First-principles data

In the lab, RbF (Fm-3m) shows a Debye temperature of 228 K. At the DFT-HSE06 level, B1 RbF shows a Debye temperature of 224 K.